Calculated properties

[r²SCAN+rVV10] Pca2_1 HfO₂ (101) slab in vacuum (8 cation layers), polar c axis, coverage of 5 H₂O per 36 Å² on each face (remark: not checked against measurements; it may have no barrier to the lower form; only metastable): Δd_1,2/d_bulk (cation layers counted from the positive-polarization face) = -7.1 %, Δd_2,3/d_bulk (cation layers counted from the positive-polarization face) = 1.8 %, Δd_3,4/d_bulk (cation layers counted from the positive-polarization face) = 1.9 %, Δd_4,5/d_bulk (cation layers counted from the positive-polarization face) = 0.9 %, Δd_5,6/d_bulk (cation layers counted from the positive-polarization face) = 1.5 %, Δd_6,7/d_bulk (cation layers counted from the positive-polarization face) = 0.5 %